Simulation summary

Formula, Case, Theory, Remark, Reaction enthalpy at 298 K [eV]
reaction MoCp(CO)2(NO)(g) → Mo(s) + 3/2 C2H2(g) + HCN(g) + 3 CO(g) + 1/2 H2(g), -, ωB97M-V with measured sublimation enthalpies, this method missed its lab check, 3.17
the reaction Ru(dmpd)2(g) + 39/2 O2(g) → Ru(s) + 14 CO2(g) + 11 H2O(g), "dmpd: 2,4-dimethylpentadienyl", ωB97M(2) with measured sublimation enthalpies, the same calculation in ωB97M-V missed its lab check, -84.16